TASK gives N on Si's site with added H near the SiO2/Si(001) interface, model 2 (at a depth of 0.8 Å in amorphous SiO2 from interface 1) (remark: one site in one model; a metastable level in HSE06; includes a wider rearrangement of the stack; the same calculation in HSE06 missed its lab check) a (-1/-2) charge transition level above the Si VBM of 0.92 eV.

TASK gives interstitial Si near the interface of HfO2/SiO2 on Si(001) (1.7 Å into the amorphous SiO2 from interface 2, the first interface of SiO2 with HfO2, bonded to 2 O at charge +2, bonded to 3 O + 1 Si at charge 0) (remark: one site in one model; includes a wider rearrangement of the stack; not converged with the cell's size; the same calculation in HSE06 missed its lab check) a (+2/+1) charge transition level above the Si VBM of 0.98 eV.

DFT (r2SCAN) gives interstitial hydrogen near the interface between Si2N2O and Si(001) (d = 8.4 Å into Si from interface 1, 2-fold Si coordination for q = +1, 1-fold for q = -1) (remark: one site in one model; a metastable level in HSE06; the same calculation in HSE06 missed its lab check) a (+1/0) charge transition level above the Si VBM of 0.66 eV and a (0/-1) charge transition level above the Si VBM of 0.54 eV.

hybrid DFT (HSE06) predicts that the P_Si point defect near the Si4O5N2/Si(001) interface (distance from interface 1 into the Si: 1.0 Å) (remark: one site in one model; one charge is only metastable; this method missed its lab check) has a (+1/0) charge transition level above the Si VBM of 1.18 eV and a (+1/-1) charge transition level above the Si VBM of 1.14 eV.